Calculated properties

BaAg₂Ge₂ in I4/mmm by GGA-PBEsol → density of states within about 0.2 eV of the Fermi level 0.362 states/eV per atom
InGaPSb in Pmn2₁ by GGA-PBEsol → density of states within about 0.2 eV of the Fermi level 0.046 states/eV per atom